Q: What does r²SCAN+rVV10//rev-vdW-DF2 give for Nb(CH3)3Cl2 on the Si-terminated (10-12) surface of NbSi2 (remark: the same calculation in rev-vdW-DF2 missed its lab check)?
A: The adsorption energy ΔE_ads (exothermic negative) is -1.68 eV and the formation energy (reference phases: Nb(s), CH4(g), HCl(g), H2(g)) is -0.54 eV.